Q: What does DFT (r2SCAN) give for tetragonal ZrTi$_{4}$Zn (#123)?
A: The plasma frequency is 3.61 eV, the rms Fermi velocity is 2.86 ×10⁵ m/s, the resistivity times mean free path is 11.6 ×10⁻¹⁶ Ω m², the lowest plasma frequency is 3.25 eV, the highest plasma frequency is 3.78 eV and the resistivity times mean free path along best axis is 9.97 ×10⁻¹⁶ Ω m².

Task: estimate the DFT (r2SCAN) result for orthorhombic Mg$_{5}$Pd (#51).
Answer: reflectance (450 nm) 81 %, reflectance (550 nm) 83 %, reflectance (633 nm) 84 % and reflectance (650 nm) 84 %

Q: What does DFT (r2SCAN) give for hexagonal ScNi$_{2}$Ga (#194)?
A: The plasma frequency is 4.85 eV, the rms Fermi velocity is 4.19 ×10⁵ m/s, the resistivity times mean free path is 9.42 ×10⁻¹⁶ Ω m², the lowest plasma frequency is 3.98 eV, the highest plasma frequency is 5.24 eV and the resistivity times mean free path along best axis is 8.18 ×10⁻¹⁶ Ω m².

Task: estimate the r²SCAN+rVV10 result for monoclinic C$_{8}$H$_{6}$Br$_{4}$ (#14).
Answer: electrons per atom (filled shells, C 2p) 3.1, electrons per atom (filled shells, H 1s) 0.7, band centre from the valence band top (filled shells, H 1s) -5.76 eV, electrons per atom (filled shells, Br 4p) 5.1 and band centre from the valence band top (filled shells, Br 4p) -2.03 eV

Q: What does r²SCAN shifted to the HSE06 gap give for BiRhO3 (C2/m)?
A: The computed onset above band gap is 0.69 eV, the onset of direct absorption at 10 per μm is 2.37 eV, the direct absorption at 589 nm is 0.00 per μm and the efficiency of an ideal solar cell 0.5 μm thick by direct absorption is 10.8 %.

Task: estimate the DFT (r2SCAN) result for trigonal MgIrZnSi (#164).
Answer: mean Bader basin volume (Mg) 5.9 Å³, mean Bader basin volume (Ir) 29.8 Å³, mean Bader basin volume (Zn) 12.8 Å³ and mean Bader basin volume (Si) 13.9 Å³

Q: What does hybrid DFT (HSE06) give for monoclinic NaTl$_{3}$Ce$_{2}$Se$_{6}$ (#12)?
A: The computed band gap is 1.2 eV.

Task: estimate the r²SCAN+rVV10 result for Zn(H2PO2)2 (Pmma).
Answer: electrons per atom (filled shells, Zn 3d) 10, band centre from the valence band top (filled shells, Zn 3d) -3.62 eV, electrons per atom (filled shells, H 1s) 1.0, band centre from the valence band top (filled shells, H 1s) -4.19 eV, electrons per atom (filled shells, P 3p) 1.9 and band centre from the valence band top (filled shells, P 3p) -5.19 eV

Q: What does r²SCAN+rVV10 give for monoclinic K$_{3}$Ce$_{2}$TiS$_{6}$ (#12)?
A: The electron effective mass is 3.50 electron masses.

Q: What does DFT (r2SCAN) give for trigonal TiNbAlC (#164)?
A: The elastic constant (C11) is 330 GPa, the elastic constant (C12) is 90.1 GPa, the elastic constant (C13) is 85.9 GPa, the elastic constant (C33) is 306 GPa, the elastic constant (C44) is 133 GPa and the elastic constant (C14) is 9.4 GPa.

Q: What does r²SCAN+rVV10 give for orthorhombic Ba$_{5}$P$_{2}$OSe (#36)?
A: The mean Bader basin volume (Ba) is 28.8 Å³, the mean Bader basin volume (P) is 42.2 Å³, the mean Bader basin volume (O) is 17.6 Å³ and the mean Bader basin volume (Se) is 41.8 Å³.

Task: estimate the DFT (r2SCAN) result for rhombohedral Sr$_{3}$TcN$_{3}$ (#148).
Answer: volume 19 Å³ per atom

Q: What does DFT (r2SCAN) give for monoclinic PdCu$_{2}$Au$_{2}$Zn$_{2}$ (#12)?
A: The elastic constant (C46) is 9.5 GPa.

Task: estimate the r²SCAN+rVV10 result for LiBaAs (P-6m2).
Answer: electron mass (in the ab plane) 0.56 m_e and electron mass (along c) 0.098 m_e

Task: estimate the r²SCAN+rVV10 result for trigonal NaPuSnCl$_{6}$ (#163).
Answer: site moments (Pu) 4.71 μB

Q: What does DFT (r2SCAN) give for tetragonal Ba$_{2}$ScPd$_{3}$As$_{4}$ (#115)?
A: The bulk modulus is 74 GPa.